First-principles data

Task: estimate the r2SCAN on r2SCAN+rVV10 geometries result for one N2 molecule in amorphous Y2O3 (at one cell's lowest site, centred 1.41 Å from the nearest atom of the undisturbed glass, closest contact N to O 2.51 Å) (remark: not checked against measurements; a learned potential made the glass; bonds of the glass change; counted from a lower form of the glass).
Answer: dissolution energy (referenced to the free gas, negative if favorable) 0.59 eV